Q: What does r²SCAN+rVV10 give for a freestanding ZrO2 membrane with (011) faces and 8 cation layers, derived from the monoclinic P21/c polymorph (2 H2O adsorbed on each surface per 38 Å² cell) (remark: the same calculation in HSE06 missed its lab check; sensitive to the arrangement of H; the k-mesh can miss a band edge)?
A: The IE from the bulk valence band edge (two-face mean) is 6.72 eV.